Calculated properties

- interstitial H at the (011) twin boundary in monoclinic HfO2, most stable interstitial site, charge -1, one solute atom per 1.13 nm²: r2SCAN (remark: not checked against measurements; no finite-size charge correction; the two grains differ in potential) segregation energy referenced to an interstitial site in bulk HfO₂ (negative values favor segregation) -0.80 eV